Computed values

Sn2Pb2HgS5 in #8
functional: HSE06
calculated electronic band gap: 0.57 eV

K4TlInCl6 in #12, +1.5% biaxial (010) strain at constant perpendicular cell length
functional: HSE06
calculated electronic band gap: 4.32 eV

Ba3SrSn2O6 in #164
functional: PBEsol
enthalpy of formation: -2.32 eV per atom

CF2OS in #14, (010)-plane biaxial strain: -0.75%
functional: rVV10
remark: doubtful
directionally averaged hole effective mass (harmonic mean): 2.966 mₑ

HfZrPdS6 in #1, (010)-plane biaxial strain: -1%
functional: HSE06+D3
average volume per atom: 20.9 Å³ per atom

TaMoNiGa5 in #25
functional: PBEsol
average volume per atom: 14.5 Å³ per atom

NaSeO4 in #2
functional: r2SCAN
enthalpy of formation: -1.01 eV per atom

Zr2HgAl in #65
functional: BEEF-vdW
average DOS within approximately ±0.2 eV of the Fermi level: 0.742 states/eV per atom
average electron speed at the Fermi level: 3.707 10⁵ m/s
total energy with respect to the P4/mmm structure: 44.61 meV/atom

BeHg3S4 in #215, (001)-plane biaxial strain: +2.4%
functional: HSE06
ρ: 6.712 g/cm³
mean NN distance: 2.315 Å
shortest Hg–X distance (X in the first shell): 2.570 Å
maximum first-shell bond length around mercury: 2.585 Å
out-of-plane strain ε⊥ for the (001) orientation: -3.087 %

SrSc2S4 in #97, at the lattice parameters of SrAl2S4
functional: MVS
CBM effective mass: 0.88 mₑ

Ti2Nb2CN in #156
functional: r2SCAN
unit-cell parameter a: 3.072 Å
lattice constant c: 9.790 Å
ρ: 6.382 g/cm³
mean NN distance: 2.139 Å

Cr4Al3 in #139
functional: MACE-MPA-0 (machine-learned potential)
average volume per atom: 13.0 Å³ per atom

Ti3Nb3Ge2Si in #189
functional: SevenNet-0 (machine-learned potential)
remark: without LO-TO splitting
highest optical phonon frequency at Γ: 392 cm^-1

C12H8N2O4 in #2
functional: LDA
calculated minimum direct band gap: 2.192 eV

Sn2VS3Te3 in P3m1
functional: LDA
magnetic moment: 0.14 μB per atom

Ca2Ge in #225
functional: HSE06@PBE
calculated electronic band gap: 1.11 eV